DFT results

crystal & symmetry & method & unit-cell edge length a [Å] & c-axis lattice parameter [Å] \\
\hline
Co-Ag-Al compound CoAgAl & P3m1 & GGA-PBEsol & 2.764 & 6.275 \\